crystal; space group; method; number of electrons in occupied 4p states per As atom; occupied As 4p band center relative to the valence band maximum [eV]; number of electrons in occupied 2p states per O atom; occupied O 2p band center relative to the valence band maximum [eV]
NdZnAsO; P4/nmm, tetragonal; r²SCAN; 4.5; -2.60; 4.8; -3.87